Simulation summary

Q: What does GW (G0W0@PBE) give for B$_2$PN (P-4m2, no. 115) (biaxial ε$_∥$ = -0.8%, (001) plane)?
A: The computed band gap is 1.25 eV.

Task: estimate the r²SCAN result for fluorite-type NbH2 (Fm-3m).
Answer: computed band gap 0.00 eV